Compound; Case; Theory; Remark; Result
*Si2Cl6 → *SiCl2SiCl3 + *Cl on NiSi2(111) (Si-terminated); -; harmonic transition-state theory on optB88-vdW//rev-vdW-DF2; the same calculation in rev-vdW-DF2 missed its lab check on barriers; "log10 of the forward rate constant in s⁻¹ (200 °C) 5.6; log10 of the forward rate constant in s⁻¹ (300 °C) 6.7; log10 of the forward rate constant in s⁻¹ (400 °C) 7.6; log10 of the backward rate constant in s⁻¹ (300 °C, per site at unit coverages) -2.8; log10 of the reaction probability per collision from the gas (300 °C) -5.0"
Ti(HI)(NH)I3* fragmentation step giving Ti(NH)I3* + HI* on a TiN(100) slab with an N/Ti mixed termination; -; harmonic transition-state theory on RPBE//rev-vdW-DF2; "the barrier may be far too high, as the path may not begin at the reactant's lowest pose; only an estimate, as no saddle converged"; "log10 of the forward rate constant in s⁻¹ (200 °C) 3.3; log10 of the forward rate constant in s⁻¹ (300 °C) 4.8; log10 of the forward rate constant in s⁻¹ (400 °C) 5.9; log10 of the backward rate constant in s⁻¹ (300 °C, per site at unit coverages) 4.4"
dissociation of adsorbed CH3NH2 into adsorbed CH2NH2 and H on Co(0001); -; harmonic transition-state theory on rev-vdW-DF2; this method missed its lab check on barriers; "log10 of the forward rate constant in s⁻¹ (200 °C) 4.1; log10 of the forward rate constant in s⁻¹ (300 °C) 5.6; log10 of the forward rate constant in s⁻¹ (400 °C) 6.6; log10 of the backward rate constant in s⁻¹ (300 °C, per site at unit coverages) 5.2; log10 of the reaction probability per collision from the gas (300 °C) -2.3"
reaction MoH2Cp2* + O* → MoH2(cyclo[CCHCHCHCH])(Cp)* + OH* on Mo(321); -; harmonic transition-state theory on rev-vdW-DF2; "this method missed its lab check on barriers; a much lower path may exist"; "log10 of the forward rate constant in s⁻¹ (200 °C, per site at unit coverages) -10.0; log10 of the forward rate constant in s⁻¹ (300 °C, per site at unit coverages) -6.0; log10 of the forward rate constant in s⁻¹ (400 °C, per site at unit coverages) -3.2; log10 of the backward rate constant in s⁻¹ (300 °C, per site at unit coverages) -12.2"
reaction Ti(CH3CH(CH3)O)2* + H* → Ti(CH3CH(CH3)O)* + CH3CH(CH3)OH* on Al-terminated Al3Ti(110); -; harmonic transition-state theory on optB88-vdW//rev-vdW-DF2; "the same calculation in rev-vdW-DF2 missed its lab check on barriers; the saddle is only one stage's, and another may be higher; DFT didn't follow the whole path"; "log10 of the forward rate constant in s⁻¹ (200 °C, per site at unit coverages) -11.2; log10 of the forward rate constant in s⁻¹ (300 °C, per site at unit coverages) -6.9; log10 of the forward rate constant in s⁻¹ (400 °C, per site at unit coverages) -3.9; log10 of the backward rate constant in s⁻¹ (300 °C, per site at unit coverages) 8.4"
the reaction cyclo[C(CH2CH3)(SiCl2)CHCHCHCH]* → cyclo[C(CH2CH3)(SiCl)CHCHCHCH]* + Cl* on Ni-terminated δ-Ni2Si(100) (axes b < a < c); -; harmonic transition-state theory on r2SCAN+rVV10//rev-vdW-DF2; the same calculation in rev-vdW-DF2 missed its lab check on barriers; "log10 of the forward rate constant in s⁻¹ (200 °C) 9.2; log10 of the forward rate constant in s⁻¹ (300 °C) 9.8; log10 of the forward rate constant in s⁻¹ (400 °C) 10.3; log10 of the backward rate constant in s⁻¹ (300 °C, per site at unit coverages) 9.1"
Ta(NH)Br2* dissociation to Ta(NH)Br* + Br* over ε-TaN(10-11) with N termination; -; harmonic transition-state theory on r2SCAN+rVV10//rev-vdW-DF2; "the same calculation in rev-vdW-DF2 missed its lab check on barriers; the saddle is mainly another motion than the bond's breaking"; "log10 of the forward rate constant in s⁻¹ (200 °C) 6.4; log10 of the forward rate constant in s⁻¹ (300 °C) 7.4; log10 of the forward rate constant in s⁻¹ (400 °C) 8.1; log10 of the backward rate constant in s⁻¹ (300 °C, per site at unit coverages) 5.9"
reaction Mo(Cp)* + H* → Mo* + CpH* on Si-terminated hexagonal MoSi2(10-11); -; harmonic transition-state theory on RPBE//rev-vdW-DF2; only an estimate, as no saddle converged; "log10 of the forward rate constant in s⁻¹ (200 °C, per site at unit coverages) -18.8; log10 of the forward rate constant in s⁻¹ (300 °C, per site at unit coverages) -13.1; log10 of the forward rate constant in s⁻¹ (400 °C, per site at unit coverages) -9.1; log10 of the backward rate constant in s⁻¹ (300 °C, per site at unit coverages) 4.6"
elementary step CH2CCCHCH2CHC* + * → CCHCH2CHC* + CH2C* on Ir(111); -; harmonic transition-state theory on RPBE//rev-vdW-DF2; -; "log10 of the forward rate constant in s⁻¹ (200 °C) 5.3; log10 of the forward rate constant in s⁻¹ (300 °C) 6.7; log10 of the forward rate constant in s⁻¹ (400 °C) 7.7; log10 of the backward rate constant in s⁻¹ (300 °C, per site at unit coverages) -2.5"
SiOC(CH3)(CHC(CH3)(O))_ad → acac_ad + Si_ad on ruthenium (0001); acac: acetylacetonate; harmonic transition-state theory on r2SCAN+rVV10//rev-vdW-DF2; the same calculation in rev-vdW-DF2 missed its lab check on barriers; "log10 of the forward rate constant in s⁻¹ (200 °C) 7.1; log10 of the forward rate constant in s⁻¹ (300 °C) 8.2; log10 of the forward rate constant in s⁻¹ (400 °C) 8.9; log10 of the backward rate constant in s⁻¹ (300 °C, per site at unit coverages) 7.1"
ZnF* dissociation to Zn* and F* on the Rh(111) surface; -; harmonic transition-state theory on r2SCAN+rVV10//rev-vdW-DF2; "the same calculation in rev-vdW-DF2 missed its lab check on barriers; the slab's lower magnetic state isn't used"; "log10 of the forward rate constant in s⁻¹ (200 °C) 4.4; log10 of the forward rate constant in s⁻¹ (300 °C) 5.7; log10 of the forward rate constant in s⁻¹ (400 °C) 6.7; log10 of the backward rate constant in s⁻¹ (300 °C, per site at unit coverages) 11.2"
C2H5* fragmentation step giving CH3* + CH2* on an IrAl(110) slab with an Al/Ir mixed termination; -; harmonic transition-state theory on r2SCAN+rVV10//rev-vdW-DF2; the same calculation in rev-vdW-DF2 missed its lab check on barriers; "log10 of the forward rate constant in s⁻¹ (200 °C) -3.0; log10 of the forward rate constant in s⁻¹ (300 °C) -0.3; log10 of the forward rate constant in s⁻¹ (400 °C) 1.6; log10 of the backward rate constant in s⁻¹ (300 °C, per site at unit coverages) 1.2"
the reaction SiCl* → Cl* + Si* on Si-terminated C54-TiSi2(111); -; harmonic transition-state theory on optB88-vdW//rev-vdW-DF2; the same calculation in rev-vdW-DF2 missed its lab check on barriers; "log10 of the forward rate constant in s⁻¹ (200 °C) 8.9; log10 of the forward rate constant in s⁻¹ (300 °C) 9.6; log10 of the forward rate constant in s⁻¹ (400 °C) 10.1"
CHCCHCC* fragmentation step giving CHCC* + CHC* on a CoAl(110) slab with an Al/Co mixed termination; -; harmonic transition-state theory on rev-vdW-DF2; this method missed its lab check on barriers; "log10 of the forward rate constant in s⁻¹ (200 °C) -3.8; log10 of the forward rate constant in s⁻¹ (300 °C) -0.8; log10 of the forward rate constant in s⁻¹ (400 °C) 1.3; log10 of the backward rate constant in s⁻¹ (300 °C, per site at unit coverages) 5.9"
dissociation of adsorbed CH3CH2CH3 into adsorbed CH3CHCH3 and an adsorbed H atom on Al-terminated γ-TiAl(110); -; harmonic transition-state theory on optB88-vdW//rev-vdW-DF2; the same calculation in rev-vdW-DF2 missed its lab check on barriers; "log10 of the forward rate constant in s⁻¹ (200 °C) -2.7; log10 of the forward rate constant in s⁻¹ (300 °C) -0.2; log10 of the forward rate constant in s⁻¹ (400 °C) 1.6; log10 of the backward rate constant in s⁻¹ (300 °C, per site at unit coverages) 1.6; log10 of the reaction probability per collision from the gas (300 °C) -12.6"
transfer of one hydrogen atom from adsorbed CH2CCH2 to the Mo/N-terminated β-Mo2N(001) surface to leave adsorbed CH2CCH; -; harmonic transition-state theory on r2SCAN+rVV10//rev-vdW-DF2; the same calculation in rev-vdW-DF2 missed its lab check on barriers; "log10 of the forward rate constant in s⁻¹ (200 °C) 8.3; log10 of the forward rate constant in s⁻¹ (300 °C) 9.2; log10 of the forward rate constant in s⁻¹ (400 °C) 9.8; log10 of the backward rate constant in s⁻¹ (300 °C, per site at unit coverages) 7.9; log10 of the reaction probability per collision from the gas (300 °C) 0.0"